First-principles data

Crystal	System	Theory	Remark	Result
a-SiO2 (4.1 OH/nm²)	etch step (*O)SiF3 + HCOOH(g) → *OH + SiF3(OCHO)(g) (HCOOH breaking the last Si-O back bond; once the site has reacted with 2 HF), scission of the 1.60 Å bond at the Si with starting bonds Si-F 1.56, 1.57, 1.57 Å and Si-O 1.60 Å, in-plane cell area 1.45 nm²	HSE06-D3(BJ)//r²SCAN+rVV10 with a ωB97M-V cluster correction	r2SCAN+rVV10 missed its lab check on barriers; a higher saddle may lie on the way; one patch of a glass that a learned potential made; one site of one small amorphous model; the saddle covers only a later part of the step; the surface is metastable, as it has a lower form	barrier height ΔE‡ above the adsorbed pre-reaction complex 0.94 eV; energy of the transition state with respect to the infinitely separated reactants 0.33 eV
clean InP(001) with the (2×4) mixed-dimer reconstruction	reaction H2S(g) → SH* + H* (dissociative adsorption; SH goes to the In atom and H to the P atom) at the two atoms of one dimer (bare In and bare P), 2.77 nm² supercell	RPBE//r²SCAN+rVV10	r2SCAN+rVV10 missed its lab check on barriers	ΔE‡ (from the adsorbed state) 0.21 eV; ETS − E(separated reactants) 0.15 eV; activation energy of the reverse reaction 0.92 eV
amorphous Si3N4 film surface with NH2 and NH site densities of 4.3 and 4.3 nm⁻², respectively	reaction N-H* + HfCp2Cl2 → N-Hf(C5H5)2Cl* + HCl (HfCp2Cl2 = dichlorobis(cyclopentadienyl)hafnium), surface cell area 1.16 nm²	HSE06-D3(BJ)//r²SCAN+rVV10	r2SCAN+rVV10 missed its lab check on barriers; its edge-sharing tetrahedra may be unusually reactive; one patch of a glass that a learned potential made; the adsorbed and transition states count from slightly different forms of the surface; the slab has a lower form	barrier height measured from the adsorbed state 0.92 eV
clean Si(001)-2x1 with its in-plane lattice constant changed by +3.0%	reaction C (second layer) + Si (top layer) → C (top layer) + Si (second layer) (direct exchange between the top two layers; the two bonded atoms swap places directly, with no adatom or vacancy to help), 2.51 nm² supercell	HSE06-D3(BJ)//r²SCAN+rVV10	not checked against measurements; a bare dimer is flat rather than buckled in some state; a structure isn't fully relaxed; its electronic state is in doubt; on this stretched face a flat dimer may be lower; the path was followed in a higher electronic state; the surface rearranged as it relaxed	transition-state energy relative to an intermediate 1.37 eV; reverse activation energy from an intermediate 2.01 eV
fluorinated wurtzite ZnO(10-10), with 11.9 F per nm²	ligand transfer F* + BBr3 → Br* + BFBr2, which hands Br to a top Zn atom (originally bonded to 4 F and 1 O), 1.34 nm² cell	r²SCAN+rVV10	this method missed its lab check on barriers; a barrierless path may exist; a higher saddle may lie on the way; much of the barrier may be the way back from a partly reacted state; the barrier may be largely the molecule's release from another site; the surface is metastable, as it has a lower form	barrier height measured from the adsorbed state 0.65 eV; ETS − E_separated reactants -0.49 eV; activation energy of the reverse reaction, measured from the adsorbed products 2.04 eV; Ea,overall (largest rise from any state to a later one, incl. desorption) 1.13 eV
amorphous Al2O3 with 7.2 OH per nm²	reaction InCp → In* + C5H5* (InCp = (cyclopentadienyl)indium), 1.11 nm² cell	rev-vdW-DF2//r²SCAN+rVV10	r2SCAN+rVV10 missed its lab check on barriers; a higher saddle may lie on the way; one patch of a glass that a learned potential made; other bonds change too; the adsorbed molecule has a nearly broken bond; the slab has a lower form	barrier height measured from the adsorbed state 0.99 eV
Cu2O(100) with 5.6 bridging OH/nm² (model of native copper oxide)	reaction OH* + BuSH → SBu* + H2O (BuSH = butanethiol), surface cell area 1.43 nm²	r²SCAN+rVV10	this method missed its lab check on barriers	barrier height measured from the adsorbed state 0.52 eV; energy of the transition state with respect to the separated reactants -0.26 eV
a-HfO2 (6.7 OH/nm²)	reaction BuNH2 → C4H10N* + H* (by N-H scission; BuNH2 = butylamine), surface cell area 1.19 nm²	optB88-vdW//r²SCAN+rVV10	r2SCAN+rVV10 missed its lab check on barriers; a lower path may exist; one patch of a glass that a learned potential made	barrier height measured from the adsorbed state 1.27 eV; energy of the transition state with respect to the separated reactants -0.25 eV
W(110) (clean surface)	reaction ethanedithiol → C2H5S2* + H* (by S-H scission; ethanedithiol = 1,2-ethanedithiol), surface cell area 1.13 nm²	RPBE//r²SCAN+rVV10	r2SCAN+rVV10 missed its lab check on barriers	barrier height measured from the adsorbed state 0.31 eV; energy of the transition state with respect to the separated reactants -1.06 eV
buckled-dimer p(2×2) phase of the clean (100) face of silicon	reaction GeH4 → GeH3* + H*, surface cell area 1.18 nm²	r²SCAN+rVV10	this method missed its lab check on barriers; a lower path may exist	barrier height measured from the adsorbed state 0.35 eV; energy of the transition state with respect to the separated reactants -0.13 eV
a-Ta2O5 (4.7 OH/nm²)	reaction C6H6N* + H2O → aniline + OH* at a full inhibitor layer of aniline (bound by aniline + OH* → C6H6N* + H2O; 3.9 per nm²), surface cell area 1.27 nm²	HSE06-D3(BJ)//r²SCAN+rVV10	r2SCAN+rVV10 missed its lab check on layers' densities and losses; one patch of a glass that a learned potential made; the slab has a lower form	barrier height measured from the adsorbed state 0.58 eV; energy of the transition state with respect to the separated reactants -0.20 eV; final-state energy with products adsorbed, relative to reactants at infinite separation -1.22 eV; ΔE, separated reactants → separated products 0.24 eV; reaction energy for desorption of the gaseous product 1.45 eV
2×1-reconstructed Si0.5Ge0.5(100) surface, one H per dimer atom	etch step (*Si)GeF3 + HF(g) + H2O(g) → *SiH + GeF4(g) + H2O(g) (HF breaking the last Ge-Si back bond, with H2O as the proton's relay; once the site has reacted with 2 HF), one Ge at the site coordinated before the step to F at 1.72, 1.74 and 1.74 Å and Si at 2.39 Å, 1.22 nm² simulation cell	rev-vdW-DF2//r²SCAN+rVV10	r2SCAN+rVV10 missed its lab check on barriers; one random arrangement of the alloy	barrier height measured from the adsorbed state 2.02 eV; ETS − E_separated reactants 1.20 eV; activation energy of the reverse reaction, measured from the adsorbed products 0.83 eV